formula, symmetry, case, functional, remark, result
the aqueous cleavage of the Si-Si bond of SiH2(OH)-SiH3 (a cluster model of silicon) by NH2O⁻, -, "3 further explicit waters, etchant at 1 mol/L, associative path", ωB97M-V/SMD//B3LYP-D4, this method missed its lab check, "reactant complex (RC) electronic energy relative to infinitely separated reactants -77.5 kJ/mol; electronic energy of the first transition state (Si-O bond formation) relative to the separated reactants -55.0 kJ/mol; electronic energy of INT1 (adduct) relative to the isolated reactants -75.9 kJ/mol; relative electronic energy of TS2 (Si–Si scission, separated reactants = 0) -45.1 kJ/mol; ΔE_elec of INT2 (bond broken, new group on the center) vs. separated reactants -66.9 kJ/mol; electronic energy of the hydrogen-transfer transition state (TS3) referenced to the infinitely separated reactants -51.8 kJ/mol"
4H-SiC, -, "O dopant on a C site complexed with interstitial H, h configuration on the C sublattice, M(q = +3) = 0 μ_B, M(q = +2) = 1 μ_B", HSE06, one charge is never the lowest (negative U); the pair isn't bound at some charges; such values missed their lab check, "Franck–Condon energy EFC in final charge state +3, from the ground-state geometry of initial charge state +2 0.93 eV; Franck–Condon energy EFC in final charge state +2, from the ground-state geometry of initial charge state +3 0.66 eV"
Sn segregated to the coincidence interface between Cu(001) and TiN(001), -, "solute replacing Cu, d = 3.0 Å from the interface plane, solute density 1/0.83 nm⁻², coincidence cell 13:9, twist 33.7°, ε(TiN) = 1.5%, 1.5%", r2SCAN, "not checked against measurements; an idealized interface, with no sites tried inside the TiN", energy of the segregated solute minus that of the solute on a substitutional site in bulk Cu -0.34 eV
amorphous indium-gallium oxide (2:1 In:Ga), -, "O atom (neighbours Ga at 1.86 Å (which has 4 O), In at 2.25 Å (5 O), In at 2.35 Å (6 O), In at 2.41 Å (6 O); 2.4 Å from the defect) at an O vacancy (charge 0; the missing O was bonded to 1 In and 2 Ga; nearest metals Ga at 1.7 Å, Ga at 2.0 Å, In at 2.4 Å, In at 2.9 Å and Ga at 3.7 Å)", HSE06 ΔSCF on r2SCAN geometries, not checked against measurements; a learned potential made the glass; it may ionize in a larger cell, O 1s XPS binding energy shift vs. the mean over O atoms in the defect-free film 0.04 eV
low-density amorphous InGaZnO₄ (5.24 g/cm³), -, "Ga atom (bonded to 4 O; 3.78 Å from the defect) at an O vacancy with one H 3.7 Å away (charge -1; as H on metal; the missing O was bonded to 1 In and 2 Zn; the metals nearest to the vacant site are In at 1.7 Å, Zn at 1.8 Å, Zn at 1.9 Å, Zn at 2.5 Å and Zn at 3.2 Å)", HSE06 on r2SCAN geometries, "such values missed their lab check; a learned potential made the glass; metals trap two of the electrons, and in HSE06 such forms are almost never as stable as charge +1", ⁷¹Ga C_Q 14.6 MHz
InF₃(011̄2) slab, -, "ligand transfer F* + BCl3 → Cl* + BFCl2, which hands Cl to a top In atom (originally bonded to 6 F; already with 2 Cl in place of as many F), 1.17 nm² slab cell", ωB97M-V//r2SCAN+rVV10, not checked against measurements; other bonds change too; the product has a lower form, "net reaction energy including product desorption, relative to the separated reactants -0.03 eV; energy of the desorbed gaseous product relative to its adsorbed state 1.23 eV"
scandium nitride (ScN), Fm3̄m, "tensile axis ∥ [110], all other σij = 0", r2SCAN, past the first instability in r2SCAN, minimum acoustic wave modulus ρv_min² (7.5% strain in tension) 76.2 GPa; minimum acoustic wave modulus ρv_min² (10% strain in tension) 54.5 GPa; minimum acoustic wave modulus ρv_min² (15% strain in tension) 17.7 GPa; minimum acoustic wave modulus ρv_min² (22.5% strain in tension) -21.5 GPa
GaAlAs₂ (P-4m2) with a substitutional Zn concentration of 3.4×10²⁰/cm³ (3.12% of Ga lattice sites), -, "ordered alloy supercell, periodic charge-neutral doping, pristine r2SCAN lattice constants, SOC not included", r2SCAN, not checked against measurements, shift of the lowest split CBM level upon doping 0.030 eV; spectral weight of the lowest level of the split conduction band edge 89 %; change in energy on doping of the second-lowest level arising from the conduction band edge splitting 0.127 eV; spectral weight of the first excited sublevel of the split conduction band minimum (CBM) 9 %